DFT results

* the reaction Al(CH3)2* + MoCl5* → Al(CH3)2Cl* + MoCl4* on Mo(111): optB88-vdW//rev-vdW-DF2 (remark: this method puts whole depositions too far uphill) reaction energy (each species adsorbed separately) -0.69 eV
* neutral Mn atom interacting with a neutral Pd atom in vacuum, lowest electronic state found, spin-unrestricted: scalar-relativistic MP2 (remark: unlike r2SCAN's) net number of unpaired spins (1.4 Å apart) 1
* amorphous InGaZnO_x (In/Ga/Zn molar ratio 2/1/2), In atom (bonded to 5 O; 3.82 Å from the defect) at an O vacancy (charge 0; the missing O was bonded to 3 In and 1 Ga; nearest metals Ga at 1.8 Å, In at 2.0 Å, In at 2.4 Å, In at 2.5 Å and Ga at 3.5 Å): LAK on r2SCAN geometries (remark: such values missed their lab check, which had only other elements; a learned potential made the glass) quadrupole coupling C_Q of ¹¹⁵In 193 MHz
* Al(C2H5)3Cl* + TiCl3* -> Al(C2H5)2Cl* + Ti(C2H5)Cl3* on γ-TiAl(110) with Al termination: harmonic transition-state theory on RPBE//rev-vdW-DF2 (remark: the barrier may be too low, as DFT didn't follow the whole path) log10 of the backward rate constant in s⁻¹ (300 °C, per site at unit coverages) 5.2
* first transition state in the aqueous cleavage of the P-O bond of PO(OH)2-OPO(OH)2 (a cluster model of phosphosilicate glass) by HF with H3O⁺, 3 further explicit waters, etchant at 1 mol/L, its parts already together, associative path; at this point: P-F forms and 3 H transfers: ωB97M-V/SMD//B3LYP-D4 P-O Wiberg bond order (bond to the leaving group) 0.56, intrinsic atomic orbital charge on the central P 2.25 e, intrinsic atomic orbital charge on the leaving O -0.95 e, P-F Wiberg bond order (forming bond) 0.40
* the aqueous cleavage of the Si-O bond of SiF3-OSi(NH2)3 (a cluster model of silicon oxynitride) by HF, 3 further explicit waters, etchant at 1 mol/L, associative path: LC-ωPBE-D3(BJ)/SMD//B3LYP-D4 (remark: this method missed its lab check) Gibbs energy barrier at 25 °C (largest rise from the reactants or any minimum reached first, even off the path) 38.1 kJ/mol, log10 of the Eyring rate per bond in s⁻¹ (25 °C, 1 mol/L of etchant) 6.1
* hexagonal gallium nitride, gallium-site manganese (MnGa), charge -1, 5 unpaired electrons, no free-carrier scattering, 1e20 defects/cm³: PBEsol (partly with r2SCAN force constants) + T-matrix and Boltzmann transport (remark: the same calculation in r2SCAN missed its lab check on dopants that give free carriers; the defect's scattering is probably a little low; leaves out scattering by the defect's spin or reorientation) mean phonon-defect scattering rate (1 THz) 0.048 ns⁻¹, mean phonon-defect scattering rate (1.5 THz) 0.24 ns⁻¹, mean phonon-defect scattering rate (2 THz) 0.78 ns⁻¹, mean phonon-defect scattering rate (3 THz) 4.7 ns⁻¹, mean phonon-defect scattering rate (4 THz) 29 ns⁻¹, mean phonon-defect scattering rate (6 THz) 34 ns⁻¹
* monoclinic hafnium oxide (P21/c, monoclinic), oxygen-site selenium (SeO), on the O site with 3 Hf neighbours at a mean 2.08 Å, net spin 0 μB at charge +2 and 1 μB at charge +1: DD-r2SCAN (remark: it has rearranged away from the named sites; a lower electronic state was found; one charge is never the lowest (negative U); the host also self-traps holes; such values missed their lab check) emission width at 0 K (hole capture at charge +1) 0.51 eV